cubic K3ScF6 (Fm-3m) by hybrid DFT (HSE06) -> calculated band gap 8.49 eV
MgS2O7 (C2) by hybrid DFT (HSE06) -> calculated band gap 7.90 eV
KTlS (P6_3/mmc) by DFT (r2SCAN) -> calculated band gap 1.91 eV
Cs2Sn2S5 (C2/c) by hybrid DFT (HSE06) -> calculated band gap 2.95 eV